- Zn2Sn2SSeTe2 [R3m]: PBEsol theoretical energy gap 0.00 eV
- La2MnO4 [Fmmm]: r2SCAN atomic volume 14.0 Å^3/atom
- ZrPtAl [P-62m]: PBEsol length of lattice vector a 7.026 Å, c 3.675 Å, density 9.934 g/cm^3, average nearest-neighbor distance ⟨d_NN⟩ 2.672 Å
- Sc2Pd4ZnIn [C2]: r2SCAN density 8.655 g/cm^3, average nearest-neighbor distance ⟨d_NN⟩ 2.736 Å, length of lattice vector a 7.892 Å, cell length b 13.62 Å, c 7.912 Å, angle between the a and c axes of the conventional cell 109.7 degrees
- CH4N2S (thiourea) [P2_1/c], pressurized to 2 GPa: rVV10 m_h* (harmonic average over directions) 2.500 m_0
- Hg3Zn2Se2Te3 [Imm2]: PET-OMat-S (machine-learned potential) bulk elastic modulus 41 GPa
- Ni2CoAl4 [R-3m]: PBEsol bulk elastic modulus 128 GPa
- MnCoSn [Cmcm]: vdW-DF magnetic moment per atom 1.29 Bohr magnetons per atom [lab value: MnCoSn (Ni2In type, P63/mmc): saturation moment per atom = 0.7 μB]